Computed values

Task: estimate the DFT (r2SCAN) result for Y4Ru3Ga [P4/mmm].
Answer: E$_{form}$ -0.41 eV atom⁻¹

Q: What does DFT (r2SCAN) give for CePuPt2As2 [P-3m1]?
A: The E$_{form}$ is -1.31 eV atom⁻¹.

Q: What does DFT (r2SCAN) give for IrLaNa$_{2}$O$_{6}$ [P2$_{1}$/c]?
A: The E$_{form}$ is -1.76 eV atom⁻¹.

Task: estimate the DFT (r2SCAN) result for CaMg$_{12}$Zn$_{5}$ [Immm].
Answer: E$_{form}$ -0.03 eV atom⁻¹

Q: What does r2SCAN+rVV10 give for C$_{12}$H$_{10}$O$_{2}$S$_{2}$ [P2$_{1}$/c]?
A: The E$_{form}$ is -0.12 eV atom⁻¹.

Task: estimate the r2SCAN+U+rVV10 result for Cl$_{14}$Sn$_{2}$W$_{3}$ [P1].
Answer: E$_{form}$ -1.03 eV atom⁻¹

Q: What does DFT (r2SCAN) give for Ni$_{3}$V [Pmmn]?
A: The E$_{form}$ is -0.22 eV atom⁻¹.

Q: What does DFT (r2SCAN) give for Au$_{6}$GaY$_{2}$ [P$\bar{3}$m1]?
A: The E$_{form}$ is -0.65 eV atom⁻¹.

Task: estimate the r2SCAN+U+rVV10 result for AgCl$_{8}$Mn$_{3}$ [C2/m].
Answer: E$_{form}$ -1.33 eV atom⁻¹

Q: What does DFT (r2SCAN) give for PdSnZr$_{4}$ [P4/mcc]?
A: The E$_{form}$ is -0.45 eV atom⁻¹.

Q: What does DFT (r2SCAN) give for FeHf$_{2}$P [P2$_{1}$/m]?
A: The E$_{form}$ is -0.77 eV atom⁻¹.

Q: What does DFT (r2SCAN) give for Sb$_{3}$SiTi$_{2}$ [P$\bar{4}$m2]?
A: The E$_{form}$ is -0.39 eV atom⁻¹.